Calculations on Zr4VZn3 [#123] with DFT-r2SCAN yield a volume per atom of 18.7 Å3/atom.

Calculations on LiAg2Br2Cl [#36] with r2SCAN+rVV10 shifted to the HSE06 gap yield a real part of the refractive index for E ∥ a at 589 nm of 1.89, a nb(589 nm) of 1.90 and a refractive index nc at 589 nm of 1.90.

Calculations on Sr2Ir2InSn3 [#8] with DFT-r2SCAN yield an average QTAIM atomic volume of Sr of 19.2 Å^3, an average QTAIM atomic volume of Ir of 26.9 Å^3, an average QTAIM atomic volume of In of 24.6 Å^3 and an average QTAIM atomic volume of Sn of 25.8 Å^3.

With DFT-r2SCAN, we obtain for LaMg2GaSn [I4mm] a real permittivity ε′ at 633 nm of -0.08 and an imaginary part of the dielectric constant at a wavelength of 633 nm of 19.

With DFT-r2SCAN, we obtain for Ca3PtAu [#14] a smallest platinum–platinum separation d_min of 2.85 Å, a NN Ca–Pt separation of 2.88 Å and a NN Ca–Au separation of 2.98 Å.

Calculations on Ag2CoF5 [#55] with r2SCAN+U+rVV10 yield a NN Co–F separation of 1.99 Å and a NN Ag–F separation of 2.29 Å.

With DFT-r2SCAN, we obtain for CaLaPt2Zn4 [#38] a ρ × λ (worst axis) of 36.1 ×10⁻¹⁶ Ω m².

Calculations on FeHf2F11 [#72] with r2SCAN+U yield a pressure derivative of the band gap of 48.6 meV/GPa, a calculated band-gap deformation potential dE_g/d ln V of -3.69 eV, a calculated dE_g^dir/d ln V of -3.83 eV, a logarithmic volume derivative of the magnetic moment of 0.01 and a bulk modulus B of 75.9 GPa.

With DFT-r2SCAN, we obtain for marcasite-type OsSb2 an electron DOS effective mass of 1.2 m₀, a conduction band effective density of states Nc at 300 K of 3.4e+19 cm⁻³, an energy distance from the lowest conduction band to the next of 0.56 eV, an effective mass of a hole (m*h) of 0.52 m₀, a mdh* of 0.85 m₀ and a Nv at 300 K of 2e+19 cm⁻³.

Calculations on TiRhZn2 [#59] with DFT-r2SCAN yield an elastic tensor component C11 of 293 GPa, an elastic tensor component C12 of 124 GPa, an elastic tensor component C13 of 84.3 GPa, an elastic tensor component C22 of 208 GPa, an elastic tensor component C23 of 124 GPa and an elastic tensor component C33 of 229 GPa.

With DFT-r2SCAN, we obtain for La4ScGa5 [#123] an absorption cross section per unit volume of a small sphere in water from 400 to 700 nm of 15 μm²/μm³ and an absorption cross section per unit volume of a small sphere in water from 700 to 1350 nm of 4.2 μm²/μm³.

Calculations on CuGaAl6 [#123] with DFT-r2SCAN yield a real permittivity ε′ at 633 nm of -37 and an imaginary part of the dielectric constant at a wavelength of 633 nm of 34.

Calculations on HfCuGaAl [#47] with DFT-r2SCAN yield a density of states at the Fermi energy including spin-orbit interaction of 0.30 per eV per atom.

With r2SCAN+rVV10 shifted to the HSE06 gap, we obtain for Ba2AsAt [#166] a refractive index extrapolated to infinite wavelength of 2.43, a high-frequency dielectric constant of 5.91, a n(589 nm) of 2.85, an optical anisotropy Δn in the long-wavelength limit of 0.007, a birefringence value (Δn) at λ = 589 nm of 0.052 and an energy at which direct absorption first reaches 1 per micrometre of 1.89 eV.

Calculations on SrCo2Ge2 [I4/mmm] with DFT-r2SCAN yield an elastic tensor component C11 of 163 GPa, an elastic tensor component C12 of 20.6 GPa, an elastic tensor component C13 of 47.9 GPa, an elastic tensor component C33 of 90.1 GPa, an elastic tensor component C44 of 62.5 GPa and an elastic tensor component C66 of 53.3 GPa.

Calculations on ScGaGe2 [I4/mmm] with DFT-r2SCAN yield an imaginary dielectric function ε2 (interband only) at 0.5 eV of 69, an imaginary dielectric function ε2 (interband only) at 0.75 eV of 56, an imaginary dielectric function ε2 (interband only) at 1 eV of 51, an imaginary dielectric function ε2 (interband only) at 1.25 eV of 51, an imaginary dielectric function ε2 (interband only) at 1.5 eV of 49 and an imaginary dielectric function ε2 (interband only) at 2 eV of 38.

With DFT-r2SCAN, we obtain for BaSrPuO6 [P312] a NN Pu–O separation of 1.96 Å, a NN Sr–O separation of 2.46 Å and a NN Ba–O separation of 2.73 Å.

With DFT-r2SCAN, we obtain for Cu2ZrTeSeS [C2/m] a valence-band separation Ev1 − Ev2 of 0.57 eV.

Calculations on the 237Np Mössbauer spectrum of GdNpCl6 [C2] with r2SCAN+rVV10 yield a Np IS vs. NpAl2 of 29 mm/s.

With DFT-r2SCAN, we obtain for PuRhAsH [P4/nmm] a NN Pu–H separation of 2.32 Å and a NN Rh–As separation of 2.49 Å.

Calculations on Mn5PdS8 [F-43m] with DFT-r2SCAN yield a R(450 nm) of 40 %, a R(550 nm) of 31 %, a R(633 nm) of 33 % and a R(650 nm) of 31 %.

Calculations on Ra2CaPuO6 [#12] with r2SCAN+U yield a net magnetization of 0.00 Bohr magnetons per atom.

With DFT-r2SCAN, we obtain for BiZnInF6 [P312] a valence-band separation Ev1 − Ev2 of 1.36 eV.

Calculations on PtAg2Zn3 [#65] with DFT-r2SCAN yield an unscreened Drude plasma frequency ħω_p of 7.58 eV, a minimum unscreened plasma energy over polarizations of 7.23 eV, a lowest plasmon frequency of 11.45 eV, a Q_LSP (−ε′/ε″) at 633 nm of 3.6, an absorptance averaged over the solar spectrum in the opaque limit of 19 % and a luminous transmittance of a 10 nm thick film of 54 %.

With r2SCAN+U, we obtain for CsSrUCl6 [#163] a spacing between the uppermost valence band and the next one of like spin of 0.00 eV.

Calculations on Fe6RhPd5 [#71] with DFT-r2SCAN yield a volume per atom of 13.7 Å3/atom.

With DFT-r2SCAN, we obtain for CaAgZnIn [F-43m] a volume per atom of 20.9 Å3/atom.

Calculations on CrMn2CoN [#123] with DFT-r2SCAN yield a R(450 nm) of 44 %, a R(550 nm) of 52 %, a R(633 nm) of 48 % and a R(650 nm) of 48 %.

With DFT-r2SCAN, we obtain for KGaP2S7 [C2] a Ga quadrupolar coupling constant CQ (absolute value) of 8.82 MHz, a highest ν_NQR(Ga) of 4.43 MHz, a main component Vzz of the EFG tensor at P of 3.24 ×10²¹ V/m² and an asymmetry parameter η of the P EFG tensor of 0.25.

With DFT-r2SCAN, we obtain for Na2LiUS4 [#10] a formation energy per atom of -1.58 eV atom⁻¹.

With DFT-r2SCAN, we obtain for MgFeAl4 [#51] an intraband plasma frequency of 3.84 eV, a root-mean-square Fermi velocity of 5.98 ×10⁵ m/s, a bulk resistivity × electron mean free path of 21.8 ×10⁻¹⁶ Ω m², a minimum plasma frequency of 3.52 eV, a maximum Drude plasma frequency of 4.36 eV and a ρλ along the most favorable axis of 17.1 ×10⁻¹⁶ Ω m².

With DFT-r2SCAN, we obtain for Ni2SiP [#61] a DOS(EF) of 0.35 per eV per atom.